DFT results

Task: estimate the r2SCAN meta-GGA result for Al4Mg3N10Si3 (P1).
Answer: volume 10.5 Å³ per atom

Q: What does HSE06 hybrid DFT give for Be4O5Zn (Pna2_1)?
A: The theoretical smallest direct gap is 6.86 eV, the calculated density is 3.94 g/cm³ and the formation energy ΔE_cp relative to the most competing phases is 41 meV/atom.

Q: What does r2SCAN+U+rVV10 give for Mn5O24Si8Zr (P4/nbm) (remark: the magnetic order is undecided)?
A: The maximum on-site magnetic moment is 4.41 μB and the magnetisation μ_0M is 0.66 T.

Q: What does r2SCAN meta-GGA give for CaTc2Si2 (I4/mmm)?
A: The volume is 17.4 Å³ per atom.